formula  symmetry  case  method  remark  result  experimental value
ε-Au₃In  -  with b the longer of the a and b axes  r²SCAN+SOC  not checked against measurements  Sharvin conductance per unit area through the (001) plane 0.692 ×10¹⁵ S/m²; Sharvin conductance per unit area through the (100) plane 0.796 ×10¹⁵ S/m²; Sharvin conductance per unit area through the (010) plane 0.762 ×10¹⁵ S/m²; Sharvin conductance per unit area through the (110) plane 0.803 ×10¹⁵ S/m²; Sharvin conductance per unit area through the (101) plane 0.777 ×10¹⁵ S/m²; Sharvin conductance per unit area through the (011) plane 0.733 ×10¹⁵ S/m²  -
Cu  Fm3̄m  held under 4 GPa hydrostatic compression  r²SCAN  -  unit-cell parameter a 3.546 Å  Cu (Fm-3m) at ambient pressure: a = 3.608 Å
oxidative addition reaction [Rh(acac)] + H₂O → [RhH(acac)(OH)] in the gas phase  -  acac: acetylacetonate  ωB97X-D3(BJ)  -  O–H bond length (reacting bond, second reactant) 0.96 Å; O–H Mayer bond order in the second reactant (reacting bond) 1.00; q_Hirshfeld(O) in reactant 2 -0.33 e  -
Si  -  Sc(Si), charge 0, spin 1/2, about Cs symmetry, nucleus: Si with 4 Si at 2.35 to 2.36 Å, 3.39 Å from the atom with the most spin, mean of 3 alike  PBEsol on HSE06 geometries  sensitive to the k-mesh  site spin magnetisation (Voronoi-cell integration) 0.024 electrons  -
amorphous Al₂O₃ with an amorphous HfO₂ overlayer  -  O atom (bonded to 1 Al at 1.83 Å and 3 Hf at 2.12 to 2.30 Å; 2.6 Å from the defect's centre; 0.6 Å into the amorphous HfO2 from the interface) at an O vacancy (charge -2; 0.5 Å into the amorphous Al2O3 from the interface) in a stack  r²SCAN ΔSCF on HSE06 geometries  atoms' shifts narrowly missed their lab check; one small model of the interface  ΔBE(O 1s) vs. the interior mean of defect-free amorphous HfO₂ 0.38 eV  -
electron-induced loss of a singly charged chlorine cation from gas-phase MoFCl₃ leaving neutral MoFCl₂ and 2 free electrons  -  -  ωB97M-V//ωB97X-D3(BJ)  not checked against measurements  thermodynamic energy threshold E_thr at 0 K 16.28 eV  -
one Pd atom on free-standing graphene with a single C vacancy, at 6% biaxial tension  -  -  RPBE on r²SCAN+rVV10 geometries  not checked against measurements; leaving the opening costs more  Eb for penetration through the sheet, from the landing site 1.37 eV  -
SiH₃N(CH₃)₂ adsorbed on the Si-terminated C54 TiSi₂(111) surface  -  -  detailed balance with unit sticking on optB88-vdW//rev-vdW-DF2  the same calculation in rev-vdW-DF2 missed its lab check on binding energies; some starts fell apart, so it may be short-lived  log10 k_des (s⁻¹) at 200 °C 8.4; log10 k_des (s⁻¹) at 300 °C 10.1; log10 k_des (s⁻¹) at 400 °C 11.2  -
gas-phase reaction MoO2(tBu-amd)2 + H2 → MoO2H(tBu-amd) + HtBu-amd  -  tBu-amd: N,N'-di-tert-butylacetamidinato  ωB97M(2)//PBE0-D3(BJ)  not checked against measurements  298 K reaction enthalpy 57.8 kJ mol⁻¹  -
Pt₉Cu₃B₅  P6̄2m  after r2SCAN structural relaxation  r²SCAN  -  Sharvin conductance per unit area through the (0001) plane 0.496 ×10¹⁵ S/m²; Sharvin conductance per unit area through the (101̄0) plane 0.168 ×10¹⁵ S/m²; Sharvin conductance per unit area through the (112̄0) plane 0.164 ×10¹⁵ S/m²; Sharvin conductance per unit area through the (101̄1) plane 0.466 ×10¹⁵ S/m²  -
α-cristobalite SiO₂(101) surface with 4.9 single silanol groups per nm²  -  band of the O-H stretch of OH bonded to Hf (the 2nd highest in wavenumber of 3 such; one mode per cell) at the reacting site before the step Hf-O-H* + SiCl4 → Hf-O-SiCl3* + HCl (earlier: HfCl4 binds at O-H and loses Cl as HCl, then H2O replaces the grafted group's Cl with OH, releasing HCl (three times)), A_cell = 1.6 nm²  rev-vdW-DF2  not checked against measurements  infrared intensity per cell for polarization perpendicular to the surface 0.6 km/mol  -
hcp Ti(0001)/fcc Ir(111) interface  -  stack given from the bottom upwards, 13:16 matched surface cells, coherency strain up to 1.4%, azimuthal misorientation 14° between successive crystals' close-packed rows  r²SCAN  an idealized interface  interfacial separation between the underlying Ti and the overlying Ir 2.18 Å; shortest Ti–Ir distance across the interface between the lower Ti and upper Ir slabs 2.39 Å  -
amorphous oxide with a metal composition of In:Ga:Zn = 2:2:1  -  O atom (bonded to 3 In and 1 Ga; to 1 In, 1 Ga and 1 Zn without the defect; 2.49 Å from the defect) at interstitial H (charge -1; as H on metal; nearest metals Ga at 1.8 Å, Zn at 1.9 Å, In at 2.0 Å, Ga at 3.3 Å and Zn at 3.7 Å)  r²SCAN  not checked against measurements; a learned potential made the glass; usually not the lowest form at this charge; without the cell's charged background, about 0.2 eV higher per unit of positive charge; with the core hole its sign may differ  O 1s BE shift (initial state only) vs. mean O BE of the defect-free film -0.27 eV; initial-state contribution to the O 1s binding energy shift, referenced to the same atom with no defect present -0.33 eV  -
In/W-substituted TiO₂ with the α-PbO₂ crystal structure (2 Ti-site In and 1 Ti-site W per 8 f.u.)  -  lowest-energy configuration found, zero stress, space group P1  HSE06 on r²SCAN+rVV10 geometries  not checked against measurements; the α-PbO2-type cell's phonons weren't tested  calculated energy band gap 4.26 eV  -
wurtzite AlN with Mg on 25% of the cation sites and Si on 25% of the cation sites  -  stress-free, one quasi-random Al24Mg12Si12N48 cell, lowest unconstrained path found for polarization reversal in 48 formula units  LDA  not checked against measurements  energy barrier to polarisation reversal, ΔEb 94.8 meV per formula unit  -
amorphous oxide with a metal composition of In:Ga:Zn = 3:1:1  -  O atom (neighbours In at 2.03 Å (which has 6 O), In at 2.06 Å (6 O), In at 2.09 Å (6 O)), pristine, quenched model 2, 1 eV broadening, energies calibrated against the measured ZnO peak  r²SCAN with half a core hole  such values missed their lab check; a learned potential made the glass  O K-edge absorption onset at a cross section of 0.25 Mb 531.43 eV; spectral centroid Ec of the oxygen K-edge absorption in the range 528 to 548 eV 538.62 eV; E_peak (O K-edge XAS, peak 1 of 2) 533.5 eV; absorption peak position E_peak at the O K edge (peak 2 of 2) 538.2 eV  -